Computed values

A (131) slab of orthorhombic Ni₂LaSi in Cmcm, no. 63 was studied in r2SCAN meta-GGA (remark: on (131), with the saddle 0.66 eV below the gas), where its barrier to splitting gaseous H2O in r2SCAN equals 0.00 eV.